Calculated properties

r2SCAN meta-GGA predicts that Ag1 Au1 Ga4 Pt2 (space group Pm, monoclinic) ((010) plane strained biaxially by +1%) has a lattice parameter a of 5.918 Å, a lattice parameter b of 3.461 Å, a lattice parameter c of 6.567 Å, a crystallographic density Dx of 12.02 g/cm^3, a mean nearest-neighbor separation of 2.539 Å and a shortest center-to-vertex distance in the Pt coordination polyhedron of 2.485 Å.
r2SCAN meta-GGA gives Ag1 Au1 Pd2 W2 (space group Imma, orthorhombic) a lattice parameter a of 3.923 Å, a lattice parameter b of 3.924 Å, a lattice parameter c of 24.91 Å, a crystallographic density Dx of 15.34 g/cm^3, a mean nearest-neighbor separation of 2.742 Å and a shortest center-to-vertex distance in the Au coordination polyhedron of 2.774 Å.